Calculated properties

Compound & Case & Theory & Remark & Result \\
\hline
octafluorocyclobutane adsorbed on fluorinated rutile SnO2(110), with 4.7 terminal F and 4.7 bridging F per nm² & intact molecule, surface coverage 0.78 nm^-2 & r²SCAN+rVV10 & - & Bader net charge on the adsorbed molecule or its fragments -0.01 e; shift in the local vacuum level above the surface upon adsorption -0.20 eV \\
OH on Al/Rh-terminated RhAl(110) with 6.9 preadsorbed Al(CH$_3$) per nm² & simulation cell of 1.01 nm² in the surface plane & rev-vdW-DF2 & the surface itself rearranges; the layer rearranges into a higher form than its reference, and a lower one may exist; an adsorbed state may be short-lived & net adsorbate charge (Bader partitioning of the electron density) -0.85 e; ΔWF on adsorption 0.33 eV; harmonic ν$_{max}$ of the adsorbate 3705 cm^-1 \\
Al(N(CH$_3$)$_2$)Cl bound to the mixed Al–Ru termination of RuAl(110) & - & rev-vdW-DF2 & - & net adsorbate charge (Bader partitioning of the electron density) 0.55 e; work function shift on adsorption at 1 adsorbate per 1.01 nm² 0.01 eV; harmonic ν$_{max}$ of the adsorbate 2986 cm^-1 \\
N atom adsorbed on Ir(111) at a PF$_3$ precoverage of 2.9 nm⁻² & simulation cell of 1.03 nm² in the surface plane & rev-vdW-DF2 & - & net adsorbate charge (Bader partitioning of the electron density) -0.74 e; ΔWF on adsorption -0.01 eV; harmonic ν$_{max}$ of the adsorbate 544 cm^-1 \\
Al(C$_2$H$_5$)$_3$ on Al-terminated Al$_3$Ta(110) with 15.1 F atoms per nm² preadsorbed & simulation cell of 1.4 nm² in the surface plane & rev-vdW-DF2 & the surface itself rearranges; the layer has a lower arrangement that the search missed; the search may have missed a lower arrangement of the layer; may include a further rebuilding of the surface & net adsorbate charge (Bader partitioning of the electron density) 0.29 e; ΔWF on adsorption -0.06 eV; harmonic ν$_{max}$ of the adsorbate 2988 cm^-1 \\
O2 adsorbed on Ru(10-15) precovered with 2.4 Me-amd per nm² & 1.69 nm² cell, Me-amd: N,N'-dimethylacetamidinate & rev-vdW-DF2 & an adsorbed state may be short-lived; it may split as it lands & net adsorbate charge (Bader partitioning of the electron density) -0.92 e; ΔWF on adsorption 0.11 eV; harmonic ν$_{max}$ of the adsorbate 590 cm^-1 \\
N adatom on Si-terminated TaSi$_2$(10$\bar{1}$2) at an Si precoverage of 7.9 nm⁻² & simulation cell of 1.53 nm² in the surface plane & rev-vdW-DF2 & the surface itself rearranges & net adsorbate charge (Bader partitioning of the electron density) -2.03 e; ΔWF on adsorption -0.05 eV; harmonic ν$_{max}$ of the adsorbate 730 cm^-1 \\
MoOCl$_3$ adsorbed on the Si-terminated Mo$_3$Si(110) surface precovered with 17.7 Si atoms/nm² & simulation cell of 1.35 nm² in the surface plane & rev-vdW-DF2 & the surface itself rearranges; an adsorbed state may be short-lived; the search may have missed a lower arrangement of the layer & net adsorbate charge (Bader partitioning of the electron density) -2.40 e; ΔWF on adsorption 0.61 eV; harmonic ν$_{max}$ of the adsorbate 588 cm^-1 \\
atomic H adsorbed on Al/Co-terminated CoAl(110) precovered with 4.4 O per nm² & 0.91 nm² cell & rev-vdW-DF2 & the layer rearranges into a lower form than its reference & net adsorbate charge (Bader partitioning of the electron density) -0.46 e; ΔWF on adsorption -0.01 eV; harmonic ν$_{max}$ of the adsorbate 1144 cm^-1 \\
PF$_3$* on Si-terminated RhSi(011) (MnP prototype, b < a < c) at a preadsorbed Si coverage of 12.6 nm⁻² & simulation cell of 1.58 nm² in the surface plane & rev-vdW-DF2 & the search may have missed a lower arrangement of the layer & net adsorbate charge (Bader partitioning of the electron density) -0.27 e; ΔWF on adsorption 0.19 eV; harmonic ν$_{max}$ of the adsorbate 799 cm^-1 \\
SiH4 adsorbed on Ru/Si-terminated CsCl-type RuSi(110) precovered with 6.2 CO per nm² & 0.97 nm² cell & rev-vdW-DF2 & it may split as it lands & net adsorbate charge (Bader partitioning of the electron density) 0.08 e; ΔWF on adsorption -0.26 eV; harmonic ν$_{max}$ of the adsorbate 2150 cm^-1 \\
SiHMe3 adsorbed on hydroxylated monoclinic HfO2(001), with 7.6 bridging OH per nm² & intact molecule, surface coverage 0.95 nm^-2 & r²SCAN+rVV10 & - & Bader net charge on the adsorbed molecule or its fragments 0.04 e; shift in the local vacuum level above the surface upon adsorption -0.44 eV \\
CH$_2$C(O)CHCO adsorbed on the Pt (111) facet & - & rev-vdW-DF2 & - & net adsorbate charge (Bader partitioning of the electron density) -0.25 e; work function shift on adsorption at 1 adsorbate per 1.29 nm² -0.25 eV; harmonic ν$_{max}$ of the adsorbate 3074 cm^-1 \\
CH$_2$C(CH$_2$)NC(CH$_2$)N adsorbed on the NiSi (010) facet terminated by nickel and silicon (b axis shortest, c axis longest) & - & rev-vdW-DF2 & the surface itself rearranges & net adsorbate charge (Bader partitioning of the electron density) -2.73 e; work function shift on adsorption at 1 adsorbate per 1.16 nm² -0.65 eV; harmonic ν$_{max}$ of the adsorbate 3121 cm^-1 \\
CH4 adsorbed on Si-terminated NbSi2(10-12) precovered with 3.9 Cl per nm² & 1.53 nm² cell & rev-vdW-DF2 & - & net adsorbate charge (Bader partitioning of the electron density) -0.02 e; ΔWF on adsorption -0.02 eV; harmonic ν$_{max}$ of the adsorbate 3052 cm^-1 \\
N adatom on Al/Ni-terminated NiAl(110) with 7.5 Al(CH$_3$) per nm² preadsorbed & simulation cell of 0.94 nm² in the surface plane & rev-vdW-DF2 & - & net adsorbate charge (Bader partitioning of the electron density) -1.77 e; ΔWF on adsorption -0.08 eV; harmonic ν$_{max}$ of the adsorbate 509 cm^-1 \\
SiH$_3$SiH$_2$ adsorbed on the Cl-precovered (8.5 nm⁻²), Co/Si-terminated CoSi(100) surface & simulation cell of 1.17 nm² in the surface plane & rev-vdW-DF2 & the surface itself rearranges; the layer rearranges into a higher form than its reference, and a lower one may exist & net adsorbate charge (Bader partitioning of the electron density) 0.30 e; ΔWF on adsorption 0.01 eV; harmonic ν$_{max}$ of the adsorbate 2160 cm^-1 \\
SiH$_3$ on the hfac-covered Rh(111) surface (1.3 hfac nm⁻²) & 1.57 nm² cell, hfac: hexafluoroacetylacetonate & rev-vdW-DF2 & - & net adsorbate charge (Bader partitioning of the electron density) 0.83 e; ΔWF on adsorption -0.15 eV; harmonic ν$_{max}$ of the adsorbate 2155 cm^-1 \\
cyclo[CCCHCHCH] adsorbed on Al/Cu-terminated η2-CuAl(001) (axes b < c < a) & - & rev-vdW-DF2 & - & net adsorbate charge (Bader partitioning of the electron density) -2.02 e; work function shift on adsorption at 1 adsorbate per 1.23 nm² 0.01 eV; harmonic ν$_{max}$ of the adsorbate 3120 cm^-1 \\
MoCl$_4$* on CO-precovered Mo(321), 7.2 CO nm⁻² & simulation cell of 1.11 nm² in the surface plane & rev-vdW-DF2 & the layer rearranges into a higher form than its reference, and a lower one may exist & net adsorbate charge (Bader partitioning of the electron density) -1.02 e; ΔWF on adsorption -0.08 eV; harmonic ν$_{max}$ of the adsorbate 350 cm^-1 \\
CF4 adsorbed on bare wurtzite ZnO(10-10) & coverage 0.75 per nm², intact & r²SCAN+rVV10 & - & Bader net charge on the adsorbed molecule or its fragments -0.02 e; shift in the local vacuum level above the surface upon adsorption -0.16 eV \\
Zr(NEtMe)4 adsorbed on bare GaAs(110) & intact molecule, surface coverage 0.55 nm^-2 & r²SCAN+rVV10 & - & Bader net charge on the adsorbed molecule or its fragments 0.13 e; shift in the local vacuum level above the surface upon adsorption -1.15 eV \\
SiH$_2$Cl$_2$/IrSi(011) (b < a < c setting, Si-terminated) with 10.2 F/nm² preadsorbed & simulation cell of 1.57 nm² in the surface plane & rev-vdW-DF2 & the surface itself rearranges; the layer rearranges into a lower form than its reference; an adsorbed state may be short-lived; it may split as it lands; the layer has a lower arrangement that the search missed; the search may have missed a lower arrangement of the layer; may include a further rebuilding of the surface & net adsorbate charge (Bader partitioning of the electron density) 0.18 e; ΔWF on adsorption -0.30 eV; harmonic ν$_{max}$ of the adsorbate 2284 cm^-1 \\
CO adsorbed on AlN(10-10), with one NH2 on each top Al and one H on each top N & coverage 1.08 per nm², intact & r²SCAN+rVV10 & - & Bader net charge on the adsorbed molecule or its fragments -0.02 e; shift in the local vacuum level above the surface upon adsorption 0.07 eV \\
SiMe3Cl adsorbed on bare diamond(100), with symmetric dimers (2×1) & intact molecule, surface coverage 0.99 nm^-2 & r²SCAN+rVV10 & a lower magnetic state wasn't used; at best metastable, as a reacted form is lower in r2SCAN+rVV10 & Bader net charge on the adsorbed molecule or its fragments 0.00 e; shift in the local vacuum level above the surface upon adsorption -0.60 eV \\
Si$_2$Cl$_6$ on Si-terminated tetragonal MoSi$_2$(112) with 12.1 preadsorbed F atoms per nm² & simulation cell of 1.24 nm² in the surface plane & rev-vdW-DF2 & the surface itself rearranges; may include a further rebuilding of the surface & net adsorbate charge (Bader partitioning of the electron density) 0.06 e; ΔWF on adsorption -0.33 eV; harmonic ν$_{max}$ of the adsorbate 587 cm^-1 \\
H* on Si-terminated tetragonal WSi$_2$(112) with additional Si preadsorbed at a coverage of 12.1 nm⁻² & simulation cell of 1.24 nm² in the surface plane & rev-vdW-DF2 & the surface itself rearranges & net adsorbate charge (Bader partitioning of the electron density) -0.60 e; ΔWF on adsorption -0.21 eV; harmonic ν$_{max}$ of the adsorbate 2080 cm^-1 \\
Ti(CH3)Cp2 adsorbed on N/Ti-terminated TiN(100) & - & rev-vdW-DF2 & - & net adsorbate charge (Bader partitioning of the electron density) -0.41 e; work function shift on adsorption at 1 adsorbate per 1.34 nm² 0.00 eV; harmonic ν$_{max}$ of the adsorbate 3149 cm^-1 \\
atomic I adsorbed on Si-terminated CoSi2(111) precovered with 3.4 (EtCp) per nm² & 1.49 nm² cell & rev-vdW-DF2 & the layer has a lower arrangement that the search missed & net adsorbate charge (Bader partitioning of the electron density) -0.31 e; ΔWF on adsorption 0.16 eV; harmonic ν$_{max}$ of the adsorbate 102 cm^-1 \\
octafluorocyclobutane adsorbed on Ge(100)-(2×1), with one OH and one H on each dimer, and every OH on the same side of the row & intact molecule, surface coverage 0.78 nm^-2 & r²SCAN+rVV10 & - & Bader net charge on the adsorbed molecule or its fragments -0.04 e; shift in the local vacuum level above the surface upon adsorption 0.02 eV \\
SiMe3(NMe2) adsorbed on amorphous Si3N4 with 4.3 F and 4.3 NH per nm² & intact molecule, surface coverage 0.86 nm^-2 & r²SCAN+rVV10 & one small patch, and a learned potential made the glass; the surface is metastable, as it has a lower form & Bader net charge on the adsorbed molecule or its fragments 0.04 e; shift in the local vacuum level above the surface upon adsorption -0.38 eV \\
SiH$_2$Cl$_2$* on m-ZrO$_2$(001) fluorinated with 7.5 bridging F per nm² & intact molecule, surface coverage 0.93 nm^-2 & r²SCAN+rVV10 & at best metastable, as a reacted form is lower in r2SCAN+rVV10 & Bader net charge on the adsorbed molecule or its fragments 0.05 e; shift in the local vacuum level above the surface upon adsorption -0.08 eV \\